Q: What does DFT (r2SCAN) give for V3Cr5 (P4/mmm, #123) (-1% biaxial strain in the (110) plane)?
A: The V/N is 12 A^3/atom.

Q: What does PET-OMat-S (machine-learned potential) give for PdPt6Ni5 (Immm, #71)?
A: The V/N is 14 A^3/atom.

Q: What does PET-MAD-S 1.6 (machine-learned potential) give for HfTa2W8 (C2/m, #12)?
A: The V/N is 17 A^3/atom.

Q: What does PET-OMAD-S+D3(BJ) (machine-learned potential) give for C7H5As (Pc, #7)?
A: The V/N is 12 A^3/atom.